Simulation summary

Within optB88-vdW, tetragonal GaBAs2 (P-4m2) is found to have a C33 of 161.1 GPa, a C44 of 71.71 GPa, a polycrystalline Poisson's ratio ν (Hill average) of 0.204, a Vickers hardness (empirical model) of 9.300 GPa, a longitudinal wave velocity of the polycrystalline aggregate of 5.727 km/s and a polycrystalline transverse sound velocity of 3.491 km/s.